A W atom (bonded to 5 Cl, and to N of the surface) of intact adsorbed WCl5 on bare TiN(100) surface (coverage 0.86 per nm²) was studied in r2SCAN+rVV10, where its smallest bonded W–Cl distance equals 2.36 Å, its longest W–Cl bond length equals 2.43 Å, its length of the W-N bond to the substrate equals 2.15 Å and its Δz above the uppermost heavy atom of the adsorbate-free surface equals 2.2 Å.